Relaxed structures from a DFT study of a C vacancy near the interface of SiO2 on 4H-SiC(1-100)

They can include metastable forms and reference structures, such as a clean host or a free molecule. Learned potentials proposed many of the starting structures, and made any amorphous part.

A periodic cell (C79H4O69Si112), relaxed in r2SCAN:
264
Lattice="12.3112 0 0 0 10.0772 0 -0.1149 0.7693 25.09" pbc="T T T"
Si 7.619 5.202 0.112
Si 4.524 5.324 0.133
C 4.61 7.243 0.134
C 7.761 7.113 0.173
C 1.495 7.211 0.231
H 3.042 10.06 0.177
Si 10.761 5.185 0.318
Si 1.479 5.317 0.316
C 10.742 7.08 0.35
C 6.069 4.623 0.969
C 9.152 4.58 1.047
Si 6.17 7.838 1.027
Si 3.039 2.811 1.117
Si 3.063 7.792 1.122
Si 12.294 2.677 1.163
Si 6.11 2.753 1.165
C 12.292 4.562 1.172
C 3.047 4.705 1.17
Si 9.209 7.812 1.173
Si 12.283 7.787 1.176
C 3.05 9.66 1.201
C 6.185 9.723 1.168
C 9.181 9.71 1.192
C 12.235 9.665 1.195
Si 9.181 2.748 1.252
Si 1.503 0.218 2.042
Si 4.6 0.236 2.026
C 1.535 2.111 2.025
C 4.563 2.134 2.007
Si 10.724 0.212 2.102
Si 7.668 0.261 2.138
C 10.742 2.107 2.079
C 7.641 2.22 2.183
Si 6.247 5.32 2.733
Si 9.011 5.295 2.795
C 6.144 7.191 2.814
Si 12.243 5.215 2.941
Si 3.091 5.268 2.934
C 12.283 7.112 2.933
C 3.062 7.153 2.908
C 9.206 7.16 2.914
Si 1.521 2.719 3.814
Si 4.603 2.726 3.802
Si 10.727 2.713 3.844
C 1.516 4.607 3.829
C 4.706 4.619 3.778
C 10.613 4.603 3.798
Si 7.663 7.744 3.796
Si 10.748 7.734 3.827
Si 1.516 7.75 3.819
Si 4.606 7.768 3.772
C 1.505 9.644 3.819
C 4.6 9.654 3.805
C 7.673 9.632 3.869
C 10.741 9.622 3.854
Si 7.675 2.778 4.052
Si 3.056 0.193 4.697
Si 6.126 0.174 4.727
Si 12.283 0.188 4.721
C 3.058 2.095 4.694
C 6.097 2.058 4.74
C 12.285 2.092 4.707
Si 9.214 0.16 4.755
C 9.241 2.041 4.775
C 7.673 6.993 5.53
Si 7.684 4.992 5.603
Si 1.513 5.216 5.61
Si 4.622 5.214 5.571
Si 10.72 5.207 5.592
C 1.516 7.111 5.601
C 4.605 7.109 5.558
C 10.75 7.096 5.598
Si -0.029 2.691 6.489
Si 3.051 2.692 6.475
Si 6.107 2.666 6.503
Si 9.242 2.663 6.541
C 6.104 4.547 6.507
C 9.244 4.546 6.543
C 3.069 4.583 6.48
C 12.269 4.581 6.486
Si -0.028 7.725 6.496
Si 3.066 7.727 6.474
Si 6.151 7.682 6.455
Si 9.201 7.679 6.475
C -0.026 9.614 6.494
C 3.052 9.616 6.474
C 6.144 9.584 6.485
C 9.21 9.58 6.512
C 4.579 2.039 7.354
C 7.67 2.046 7.374
C 10.773 2.048 7.426
C 1.504 2.064 7.36
Si 1.512 10.245 7.375
Si 4.594 10.222 7.362
Si 7.676 10.225 7.382
Si 10.756 10.227 7.405
C 6.153 7.085 8.242
Si 3.065 5.203 8.276
Si 6.128 5.197 8.257
Si 9.218 5.199 8.295
Si 12.264 5.205 8.28
C -0.035 7.099 8.284
C 3.069 7.098 8.264
C 9.212 7.088 8.269
Si 1.493 2.676 9.134
Si 4.593 2.678 9.1
Si 7.668 2.678 9.142
C 1.497 4.567 9.145
C 7.661 4.565 9.12
Si 4.629 7.705 9.143
C 4.601 9.587 9.13
Si 10.764 2.687 9.208
C 4.609 4.568 9.182
C 10.741 4.58 9.232
Si 1.519 7.721 9.151
Si 7.68 7.719 9.157
Si 10.734 7.722 9.186
C 1.507 9.608 9.156
C 7.684 9.604 9.157
C 10.761 9.608 9.185
C 3.053 2.023 9.93
C 6.112 2.043 9.976
C 9.204 2.053 10.039
Si 3.064 10.203 10.015
Si 6.132 10.236 10.006
C -0.004 2.074 10.124
Si -0.017 10.247 10.09
Si 9.222 10.247 10.057
Si 1.49 5.214 10.918
Si 7.652 5.209 10.863
C 1.524 7.105 10.931
C 4.67 7.088 10.933
C 7.686 7.108 10.945
Si 4.65 5.195 10.993
Si 10.728 5.234 11.035
C 10.717 7.126 11
Si 3.038 2.676 11.626
Si 6.071 2.652 11.729
Si 9.215 2.663 11.811
C 9.128 4.539 11.792
C 3.035 4.565 11.755
Si -0.023 7.743 11.812
Si 3.115 7.675 11.778
Si 6.178 7.776 11.839
C 3.078 9.545 11.8
C 6.141 9.65 11.774
C 9.226 9.669 11.848
Si -0.007 2.733 11.942
C 6.209 4.526 11.874
C -0.034 4.628 11.937
Si 9.181 7.792 11.884
C -0.014 9.604 11.886
C 4.519 2.066 12.605
C 7.608 2.093 12.647
C 1.617 2.027 12.665
C 10.742 2.066 12.729
Si 1.571 10.2 12.693
Si 4.594 10.252 12.664
Si 7.653 10.305 12.684
Si 10.767 10.27 12.797
O 8.701 4.918 13.166
O 3.284 6.905 13.236
O -0.056 7.088 13.316
Si 7.157 4.424 13.539
Si 2.993 5.314 13.461
O 6.386 7.468 13.469
O 8.978 7.537 13.518
Si 0.091 5.489 13.618
H 10.674 2.451 13.756
O 7.309 2.81 13.902
O 2.128 2.495 13.968
Si 3.772 2.752 14.139
H 4.625 9.793 14.068
O 1.568 5.226 14.21
O 1.719 9.694 14.223
O 7.613 9.695 14.199
O 4.011 4.382 14.332
Si 7.658 8.065 14.344
O 10.829 9.808 14.369
O 11.377 5.075 14.791
O 6.654 5.104 14.881
O 4.212 2.066 15.507
O 2.793 7.734 15.749
Si 1.758 8.989 15.671
O 7.65 7.794 15.939
Si 11.189 9.405 15.901
O 0.235 8.511 15.979
Si 11.325 4.686 16.359
Si 6.108 5.159 16.398
O 11.004 3.101 16.458
O 5.076 6.411 16.459
O 9.953 8.672 16.605
O 2.278 10.102 16.743
O 11.513 0.618 16.801
Si 3.988 7.526 16.839
Si 4.194 2.839 16.931
O 5.484 3.785 16.98
O 2.95 3.863 17.087
O 0.442 4.937 17.124
O 10.117 5.477 17.064
O 4.619 9.029 17.105
Si 8.502 8.354 17.24
O 7.414 5.276 17.294
Si 11.691 2.04 17.469
O 0.93 2.431 17.708
Si 3.577 10.154 17.724
Si 1.525 3.936 17.827
O 7.772 9.65 17.943
O 4.161 1.576 17.952
Si 8.806 5.549 18.011
O 3.253 7.099 18.225
O 8.679 7.155 18.354
O 11.026 2.158 18.93
O 8.934 4.378 19.141
O 3.156 9.598 19.189
O 1.796 4.354 19.363
Si 8.022 10.232 19.473
Si 3.325 8.022 19.558
O 9.597 9.817 19.591
O 7.896 1.815 19.75
O 4.812 7.807 20.141
Si 8.57 3.268 20.298
O 11.693 8.176 20.337
O 7.009 9.362 20.45
Si 11.277 2.177 20.531
O 2.084 7.604 20.477
Si 10.673 9.398 20.72
Si 1.193 4.36 20.863
O 11.543 0.657 21.035
O 0.194 3.099 21.012
Si 6.109 8.116 21.049
O 9.899 2.797 21.105
O 0.371 5.753 21.058
Si 0.603 7.359 21.068
O 6.943 6.728 21.197
O 7.783 4.218 21.394
O 2.423 4.167 21.933
O 9.668 9.017 21.917
Si 7.806 5.69 22.107
O 9.248 6.463 22.321
O 5.494 8.403 22.513
O 0.619 7.922 22.571
Si 9.378 7.931 23.042
O 2.932 9.019 23.103
Si 2.728 4.536 23.479
O 7.29 5.517 23.643
Si 1.403 8.824 23.638
Si 4.472 8.985 23.6
O 4.062 5.475 23.714
O 0.754 10.332 23.682
O 4.966 10.551 23.75
O 7.644 0.929 23.854
O 10.48 0.914 23.9
O 1.436 5.432 23.91
O 8.002 8.287 23.873
H 10.748 5.553 23.994
O 10.653 8.172 24.023
Si 11.975 1.067 24.568
Si 6.179 1.171 24.563
Si 9.056 1.247 24.612
O 2.875 3.291 24.557
O -0.099 2.686 24.769
O 6.008 2.781 24.777
O 9.034 2.862 24.847

A periodic cell (C79H4O69Si112, charge +1, net moment 1 μB), relaxed in r2SCAN:
264
Lattice="12.3112 0 0 0 10.0772 0 -0.1149 0.7693 25.09" pbc="T T T"
Si 4.478 5.283 0.135
C 4.585 7.189 0.148
Si 7.6 5.164 0.19
C 7.75 7.065 0.199
C 1.467 7.181 0.234
H 3.016 10.029 0.168
Si 1.442 5.291 0.304
Si 10.693 5.148 0.422
C 10.721 7.033 0.392
C 6.022 4.562 0.99
Si 6.15 7.757 1.037
Si 6.055 2.683 1.106
Si 2.999 2.783 1.11
Si 3.036 7.763 1.12
Si 9.166 2.696 1.244
Si 12.274 2.652 1.16
C 9.084 4.544 1.237
C 12.268 4.539 1.189
C 3.003 4.677 1.173
Si 9.193 7.76 1.2
Si 12.267 7.763 1.188
C 3.024 9.63 1.192
C 6.149 9.644 1.155
C 12.217 9.641 1.194
C 9.176 9.658 1.184
Si 1.483 0.197 2.04
Si 4.573 0.197 2.013
C 1.508 2.09 2.031
C 4.528 2.098 1.995
C 7.598 2.086 2.048
Si 7.643 0.174 2.081
Si 10.711 0.189 2.097
C 10.723 2.085 2.081
Si 6.019 5.164 2.784
Si 3.019 5.256 2.932
C 3.046 7.14 2.913
C 6.159 7.073 2.852
Si 9.182 5.242 3.021
Si 12.277 5.212 2.956
C 9.197 7.121 2.969
C 12.277 7.111 2.952
Si 7.59 2.647 3.794
Si 1.498 2.709 3.815
Si 4.538 2.705 3.786
Si 10.736 2.712 3.839
C 1.502 4.6 3.846
C 4.559 4.592 3.798
Si 4.596 7.741 3.783
Si 7.655 7.739 3.818
Si 1.509 7.754 3.83
C 1.49 9.64 3.821
C 4.589 9.636 3.797
C 7.651 9.628 3.843
C 10.731 4.595 3.851
Si 10.75 7.746 3.856
C 10.722 9.637 3.859
Si 3.037 0.183 4.701
Si 6.109 0.18 4.708
Si 9.185 0.192 4.733
Si 12.275 0.192 4.73
C 3.029 2.079 4.699
C 6.083 2.095 4.689
C 9.163 2.129 4.705
C 12.268 2.089 4.717
Si 1.519 5.235 5.622
Si 4.601 5.236 5.571
Si 10.769 5.238 5.628
Si 7.76 5.275 5.628
C 1.517 7.128 5.611
C 4.604 7.128 5.569
C 7.68 7.144 5.597
C 10.755 7.127 5.622
C 6.166 4.601 6.409
Si -0.03 2.716 6.494
Si 3.045 2.712 6.473
Si 6.131 2.713 6.463
Si 9.208 2.718 6.508
C -0.02 4.605 6.513
C 3.072 4.603 6.489
C 9.247 4.603 6.52
Si 3.062 7.749 6.488
Si -0.02 7.753 6.517
Si 6.131 7.756 6.481
Si 9.226 7.767 6.506
C -0.028 9.64 6.502
C 3.05 9.638 6.479
C 6.132 9.644 6.479
C 9.213 9.655 6.503
C 4.595 2.091 7.325
C 1.502 2.088 7.362
C 7.664 2.092 7.357
C 10.751 2.099 7.397
Si 1.511 10.271 7.384
Si 4.589 10.27 7.361
Si 7.671 10.275 7.382
Si 10.757 10.279 7.406
Si 6.147 5.239 8.226
C 6.153 7.127 8.241
Si -0.034 5.237 8.3
Si 3.066 5.231 8.283
Si 9.228 5.245 8.298
C -0.029 7.129 8.296
C 3.069 7.125 8.27
C 9.22 7.137 8.275
Si 1.495 2.707 9.138
Si 4.601 2.713 9.086
Si 7.668 2.717 9.135
C 7.667 4.606 9.101
Si 4.627 7.741 9.149
C 4.602 9.625 9.124
C 7.684 9.645 9.148
Si 10.758 2.724 9.199
C 1.505 4.597 9.156
C 4.626 4.602 9.152
C 10.744 4.616 9.228
Si 1.523 7.753 9.165
Si 7.682 7.761 9.161
Si 10.742 7.762 9.199
C 1.508 9.639 9.16
C 10.761 9.65 9.181
C 3.061 2.057 9.917
C 6.115 2.08 9.964
C 9.201 2.09 10.028
Si 3.067 10.236 10.019
Si 6.132 10.273 10.005
C -0.008 2.108 10.113
Si -0.016 10.281 10.095
Si 9.221 10.284 10.058
Si 1.496 5.244 10.929
Si 7.653 5.245 10.857
C 1.527 7.135 10.939
C 4.672 7.122 10.929
C 7.687 7.143 10.94
Si 4.661 5.229 10.984
Si 10.731 5.268 11.039
C 10.72 7.161 11.003
Si 3.045 2.707 11.62
Si 6.072 2.684 11.724
C 3.048 4.596 11.746
Si 9.216 2.694 11.808
C 9.129 4.571 11.784
Si 3.119 7.706 11.784
Si -0.021 7.774 11.822
Si 6.18 7.81 11.839
C 3.08 9.576 11.8
C 6.143 9.683 11.768
C 9.225 9.703 11.843
Si -0.007 2.764 11.94
C 6.214 4.557 11.862
C -0.033 4.659 11.938
Si 9.182 7.826 11.887
C -0.013 9.636 11.888
C 4.522 2.095 12.597
C 7.61 2.123 12.639
C 1.619 2.057 12.654
C 10.742 2.095 12.725
Si 1.574 10.229 12.7
Si 4.598 10.282 12.664
Si 7.653 10.334 12.685
Si 10.766 10.298 12.802
O 8.7 4.952 13.154
O 3.297 6.932 13.234
O -0.06 7.114 13.321
Si 7.158 4.456 13.536
Si 3.004 5.341 13.461
O 6.386 7.495 13.463
O 8.975 7.566 13.514
Si 0.091 5.516 13.628
H 10.672 2.486 13.751
O 7.309 2.841 13.89
O 2.129 2.532 13.953
Si 3.774 2.777 14.136
H 4.633 9.822 14.066
O 1.575 5.254 14.201
O 1.723 9.721 14.228
O 7.611 9.72 14.197
O 4.018 4.404 14.329
Si 7.655 8.09 14.347
O 10.816 9.821 14.366
O 11.379 5.094 14.799
O 6.653 5.128 14.877
O 4.207 2.069 15.495
O 2.786 7.739 15.741
Si 1.752 8.997 15.673
O 7.644 7.805 15.937
Si 11.18 9.403 15.897
O 0.228 8.511 15.959
O 11.011 3.094 16.443
Si 11.322 4.682 16.365
Si 6.1 5.163 16.396
O 5.066 6.41 16.454
O 9.945 8.672 16.607
O 11.514 0.612 16.795
Si 3.979 7.526 16.834
O 2.268 10.094 16.762
Si 4.191 2.834 16.925
O 5.478 3.783 16.965
O 2.942 3.853 17.074
O 0.439 4.933 17.127
O 10.107 5.448 17.085
O 4.615 9.026 17.101
Si 8.498 8.345 17.249
O 7.404 5.274 17.295
Si 11.685 2.033 17.464
O 0.92 2.427 17.72
Si 3.578 10.147 17.732
Si 1.523 3.929 17.823
O 4.16 1.571 17.946
Si 8.791 5.531 18.025
O 7.759 9.63 17.965
O 3.242 7.098 18.219
O 8.675 7.142 18.358
O 11.003 2.135 18.92
O 8.89 4.362 19.166
O 3.181 9.586 19.204
O 1.804 4.347 19.358
Si 8.002 10.198 19.498
Si 3.326 8.005 19.561
O 9.575 9.786 19.625
O 7.873 1.78 19.783
O 4.808 7.756 20.154
Si 8.551 3.236 20.317
O 11.685 8.155 20.33
Si 11.266 2.151 20.518
O 2.08 7.595 20.482
O 7.004 9.306 20.48
Si 10.668 9.371 20.734
Si 1.182 4.338 20.845
O 0.184 3.078 20.99
O 11.536 10.713 21.037
O 9.892 2.77 21.106
O 0.366 5.732 21.051
Si 0.596 7.338 21.056
Si 6.103 8.055 21.066
O 6.931 6.666 21.255
O 7.778 4.165 21.446
O 2.403 4.136 21.929
O 9.691 8.976 21.956
Si 7.809 5.634 22.157
O 9.248 6.418 22.344
O 5.483 8.326 22.535
O 0.59 7.893 22.568
Si 9.381 7.881 23.064
O 2.912 8.955 23.112
Si 2.694 4.501 23.469
Si 1.378 8.787 23.632
Si 4.452 8.919 23.598
O 4.033 5.434 23.721
O 7.346 5.449 23.724
O 0.75 10.305 23.687
O 4.941 10.484 23.732
O 7.632 0.897 23.859
O 10.474 0.873 23.895
O 1.402 5.4 23.906
O 8.003 8.237 23.907
H 10.526 5.449 24.117
O 10.651 8.096 24.063
Si 6.15 1.102 24.539
Si 11.966 1.04 24.561
Si 9.052 1.215 24.599
O 2.835 3.261 24.557
O 5.93 2.71 24.729
O 12.194 2.66 24.771
O 9.058 2.84 24.829

A periodic cell (C79H4O69Si112, charge +1, net moment 1 μB), relaxed in r2SCAN:
264
Lattice="12.3112 0 0 0 10.0772 0 -0.1149 0.7693 25.09" pbc="T T T"
Si 7.612 5.193 0.144
Si 4.506 5.314 0.13
C 4.603 7.226 0.137
C 7.758 7.097 0.184
C 1.488 7.202 0.23
H 3.036 10.053 0.171
Si 1.471 5.311 0.305
Si 10.745 5.169 0.35
C 10.737 7.059 0.367
C 6.056 4.605 0.993
Si 6.162 7.816 1.022
Si 6.091 2.727 1.143
Si 3.027 2.805 1.11
C 9.13 4.558 1.12
Si 3.054 7.787 1.117
Si 9.187 2.718 1.241
Si 12.295 2.667 1.157
C 12.289 4.554 1.175
C 3.034 4.699 1.172
Si 9.204 7.786 1.182
Si 12.281 7.78 1.177
C 3.044 9.654 1.195
C 6.173 9.699 1.159
C 9.184 9.684 1.188
C 12.233 9.657 1.192
Si 1.499 0.213 2.039
Si 4.591 0.228 2.018
C 1.53 2.107 2.026
C 4.554 2.126 2.002
Si 7.663 0.219 2.109
Si 10.726 0.2 2.097
C 10.742 2.097 2.078
C 7.633 2.162 2.123
Si 6.097 5.298 2.752
C 6.142 7.166 2.827
Si 12.271 5.218 2.942
Si 3.056 5.272 2.93
Si 9.148 5.257 2.865
C 9.198 7.126 2.942
C 12.283 7.114 2.939
C 3.056 7.156 2.91
Si 1.52 2.718 3.813
Si 4.581 2.725 3.792
Si 10.748 2.707 3.839
C 1.514 4.609 3.837
C 4.644 4.617 3.788
C 10.673 4.598 3.818
Si 7.657 7.743 3.805
Si 10.754 7.738 3.842
Si 1.515 7.758 3.824
Si 4.595 7.775 3.78
C 1.504 9.648 3.819
C 4.599 9.662 3.802
Si 7.678 2.673 3.927
C 7.671 9.631 3.857
C 10.739 9.625 3.853
Si 3.051 0.198 4.701
Si 6.126 0.183 4.719
Si 9.214 0.165 4.749
Si 12.286 0.191 4.726
C 3.055 2.098 4.696
C 6.109 2.093 4.713
C 12.288 2.092 4.71
C 9.23 2.068 4.75
Si 1.516 5.231 5.616
Si 4.604 5.236 5.575
Si 10.746 5.226 5.607
C 1.518 7.125 5.604
C 4.604 7.128 5.562
C 7.675 7.063 5.561
C 10.754 7.112 5.609
Si 7.696 5.156 5.665
Si -0.025 2.705 6.492
Si 3.051 2.707 6.476
Si 6.123 2.691 6.489
Si 9.23 2.687 6.53
C 3.069 4.599 6.485
C 6.122 4.576 6.47
C 9.24 4.575 6.52
C 12.278 4.595 6.495
Si -0.021 7.743 6.508
Si 3.063 7.745 6.484
Si 6.136 7.726 6.471
Si 9.218 7.723 6.494
C -0.025 9.63 6.497
C 3.053 9.634 6.476
C 6.141 9.62 6.481
C 9.214 9.614 6.51
C 4.59 2.068 7.338
C 1.506 2.08 7.36
C 7.671 2.071 7.366
C 10.766 2.076 7.413
Si 4.593 10.25 7.365
Si 1.514 10.262 7.382
Si 7.677 10.251 7.386
Si 10.76 10.254 7.409
C 6.153 7.111 8.242
Si 3.064 5.222 8.283
Si 6.132 5.223 8.255
Si 9.222 5.224 8.3
Si 12.271 5.224 8.29
C -0.031 7.117 8.289
C 3.07 7.117 8.267
C 9.216 7.113 8.271
Si 1.496 2.695 9.138
Si 4.598 2.698 9.096
Si 7.67 2.699 9.143
C 1.5 4.586 9.149
C 7.663 4.588 9.11
Si 4.628 7.728 9.149
C 4.603 9.61 9.127
Si 10.763 2.707 9.207
C 4.615 4.588 9.17
C 10.742 4.599 9.226
Si 1.521 7.741 9.16
Si 7.682 7.743 9.162
Si 10.739 7.744 9.195
C 1.509 9.628 9.158
C 7.686 9.627 9.153
C 10.763 9.631 9.183
C 3.058 2.043 9.923
C 6.115 2.065 9.971
C 9.205 2.074 10.034
Si 3.066 10.223 10.02
Si 6.134 10.258 10.008
C -0.004 2.094 10.119
Si -0.015 10.267 10.096
Si 9.224 10.268 10.061
Si 1.493 5.232 10.925
Si 7.653 5.23 10.864
C 1.526 7.123 10.934
C 4.671 7.109 10.932
C 7.687 7.128 10.942
Si 4.655 5.216 10.994
Si 10.729 5.254 11.038
C 10.719 7.146 11
Si 3.043 2.695 11.626
Si 6.072 2.671 11.73
Si 9.217 2.681 11.812
C 3.041 4.584 11.751
C 9.129 4.558 11.788
Si 3.117 7.694 11.783
Si -0.021 7.762 11.818
Si 6.179 7.797 11.841
C 3.08 9.564 11.8
C 6.143 9.669 11.771
C 9.227 9.689 11.846
Si -0.006 2.752 11.943
C 6.212 4.545 11.868
C -0.033 4.647 11.935
Si 9.182 7.813 11.887
C -0.013 9.624 11.887
C 4.521 2.083 12.601
C 7.61 2.111 12.644
C 1.619 2.045 12.66
C 10.743 2.083 12.727
Si 1.574 10.218 12.699
Si 4.596 10.27 12.666
Si 7.654 10.322 12.687
Si 10.768 10.287 12.802
O 8.702 4.939 13.158
O 3.291 6.922 13.235
O -0.06 7.104 13.318
Si 7.159 4.444 13.542
Si 2.998 5.331 13.464
O 6.387 7.484 13.466
O 8.977 7.554 13.516
Si 0.09 5.505 13.625
H 10.675 2.472 13.754
O 7.311 2.829 13.896
O 2.13 2.518 13.959
Si 3.774 2.768 14.14
H 4.63 9.809 14.068
O 1.571 5.243 14.204
O 1.723 9.709 14.225
O 7.612 9.709 14.198
O 4.017 4.397 14.329
Si 7.657 8.079 14.348
O 10.825 9.818 14.368
O 11.376 5.085 14.793
O 6.657 5.12 14.882
O 4.211 2.07 15.501
O 2.791 7.739 15.745
Si 1.756 8.995 15.674
O 7.647 7.801 15.939
Si 11.186 9.406 15.901
O 0.232 8.513 15.967
O 11.007 3.099 16.449
Si 11.322 4.686 16.361
Si 6.105 5.165 16.4
O 5.071 6.414 16.455
O 9.949 8.673 16.602
O 11.513 0.617 16.802
Si 3.985 7.53 16.837
O 2.273 10.102 16.753
Si 4.193 2.84 16.93
O 5.482 3.787 16.973
O 2.947 3.862 17.078
O 0.439 4.938 17.122
O 10.109 5.465 17.071
O 4.617 9.031 17.104
Si 8.502 8.352 17.244
O 7.407 5.28 17.3
Si 11.689 2.039 17.466
O 0.926 2.432 17.712
Si 3.578 10.154 17.729
Si 1.524 3.936 17.821
O 4.16 1.577 17.95
Si 8.8 5.545 18.018
O 7.768 9.645 17.951
O 3.25 7.101 18.223
O 8.679 7.153 18.357
O 11.018 2.154 18.926
O 8.916 4.377 19.157
O 3.168 9.596 19.197
O 1.799 4.354 19.358
Si 8.015 10.222 19.481
Si 3.326 8.018 19.559
O 9.589 9.806 19.604
O 7.888 1.803 19.765
O 4.809 7.788 20.153
Si 8.565 3.256 20.307
O 11.69 8.168 20.335
Si 11.275 2.169 20.525
O 2.085 7.603 20.482
O 7.011 9.341 20.462
Si 10.674 9.39 20.723
Si 1.191 4.352 20.851
O 11.542 0.651 21.037
O 0.193 3.091 21.007
O 9.898 2.788 21.108
O 0.372 5.745 21.059
Si 0.602 7.351 21.061
Si 6.11 8.095 21.053
O 6.939 6.705 21.227
O 7.783 4.195 21.422
O 2.421 4.156 21.928
O 9.68 9.003 21.935
Si 7.807 5.666 22.128
O 9.247 6.444 22.341
O 5.5 8.38 22.525
O 0.607 7.909 22.571
Si 9.38 7.913 23.049
O 2.927 8.995 23.104
Si 2.721 4.522 23.468
Si 1.396 8.81 23.628
Si 4.467 8.966 23.592
O 4.059 5.457 23.72
O 7.312 5.489 23.683
O 0.76 10.324 23.683
O 4.954 10.534 23.744
O 7.641 0.917 23.854
O 10.483 0.894 23.897
O 1.431 5.421 23.907
O 8.006 8.273 23.892
H 10.656 5.5 24.036
O 10.652 8.143 24.041
Si 6.17 1.151 24.547
Si 11.977 1.057 24.559
Si 9.059 1.228 24.598
O 2.865 3.283 24.557
O -0.102 2.677 24.768
O 5.986 2.762 24.758
O 9.051 2.847 24.835
